hexagonal K$_{3}$As(0001)/rhombohedral AlF$_{3}$(10-11) interface | r2SCAN+rVV10 | ideal work of separation (W$_{sep}$): 0.62 J m⁻² | shortest interatomic distance across the interface: 2.35 Å | dipole potential step across the interface: -3.16 eV
Pt(001)/MgSiN$_{2}$(100) (β-NaFeO2 structure) | r2SCAN+rVV10 (remark: this method failed its lab check) | separation work: 2.49 J m⁻² | work of adhesion (capped at twice the metal surface energy): 2.49 J m⁻² | Young contact angle θ$_{Y}$: 90 °
tetragonal CuAlSe$_{2}$(110)/chalcopyrite MgGeP$_{2}$(110) interface | r2SCAN+rVV10 | ideal work of adhesion: 1.57 J m⁻² | shortest interatomic distance across the interface: 2.22 Å | potential energy step across the interfacial dipole layer: 0.21 eV
tetragonal TiAl$_{3}$(001)/orthorhombic BaCu$_{2}$Se$_{2}$(100) interface | r2SCAN+rVV10 (remark: this method failed a lab check: work of separation) | ideal work of separation (W$_{sep}$): 2.48 J m⁻²
Au(111)/TaB(111) (CrB structure) | r2SCAN+rVV10 | separation work: 2.80 J m⁻² | Young contact angle θ$_{Y}$: 0 ° | equilibrium interface separation d$_{eq}$: 2.19 Å
Al(001) on CoSi2(110) (fluorite structure) | r2SCAN+rVV10 (remark: this method failed its lab check) | separation work: 2.85 J m⁻² | work of adhesion (capped at twice the metal surface energy): 2.39 J m⁻² | Young contact angle θ$_{Y}$: 0 °
Ru(0001)/KCl(110) (rock salt structure) | r2SCAN+rVV10 (remark: this method failed a lab check: a work of adhesion's change between two substrates) | separation work: 0.54 J m⁻² | work of adhesion (capped at twice the metal surface energy): 0.54 J m⁻² | Young contact angle θ$_{Y}$: 147 °
Cmc21 Ag2GeS3(100) on P61 In2Se3(10-10) | r2SCAN+rVV10 | ideal work of separation (W$_{sep}$): 0.60 J m⁻² | shortest interatomic distance across the interface: 2.58 Å | dipole potential step across the interface: -0.31 eV
orthorhombic BaPd(010)/monoclinic Sr$_{2}$Ru$_{3}$O$_{10}$(110) interface | r2SCAN+rVV10 | ideal work of separation (W$_{sep}$): 2.55 J m⁻² | shortest interatomic distance across the interface: 2.12 Å | V$_{CPD}$: -3.46 eV
Fm-3m KH(100) on P63/mmc WSe2(0001) | r2SCAN+rVV10 | ideal work of separation (W$_{sep}$): 0.26 J m⁻² | shortest interatomic distance across the interface: 3.48 Å | dipole potential step across the interface: -0.55 eV
cubic AlAs(111)A/tetragonal BaS$_{3}$(101) interface | r2SCAN+rVV10 | ideal work of separation (W$_{sep}$): 1.05 J m⁻² | shortest interatomic distance across the interface: 2.13 Å | dipole potential step across the interface: 0.62 eV
I4/mcm Co2B(101) on Pm-3m Ca3SnO(110) | r2SCAN+rVV10 (remark: this method failed a lab check: work of separation) | ideal work of separation (W$_{sep}$): 1.84 J m⁻²